First-principles data

Calculations on an isolated [001] wire in vacuum, 0.48 nm in diameter, of Ni2Si (dinickel silicide) (space group Pnma) (wire stoichiometry Ni8Si4, 12 atoms in the 1D unit cell, temperature 300 K, axial current flow) with r2SCAN (remark: not checked against measurements; magnetic here, unlike the bulk, perhaps spuriously; functionals differ widely on its moments; its moments gain little, and may vanish with more k-points) yield a conductance in the ballistic limit (Fermi energy shifted by -0.2 eV) of 2.96 G₀, a conductance in the ballistic limit (Fermi energy shifted by -0.1 eV) of 2.23 G₀, a conductance in the ballistic limit (Fermi energy shifted by +0.1 eV) of 1.90 G₀ and a conductance in the ballistic limit (Fermi energy shifted by +0.2 eV) of 1.81 G₀.